First-principles data

Calculations on the gas-phase ion-pair formation e⁻ + GeCl2(OMe) → GeCl(OMe)⁺ + Cl⁻ + e⁻ with CCSD(T)//ωB97X-D3(BJ) (remark: not checked against measurements) yield a thermochemical reaction threshold ΔE(0 K) of 7.98 eV.
Calculations on S⁻ formation via the gas-phase ion-pair process MoS + e → S⁻ + Mo⁺ + e with r2SCAN-D4//ωB97X-D3(BJ) (remark: not checked against measurements) yield a thermochemical reaction threshold ΔE(0 K) of 9.17 eV.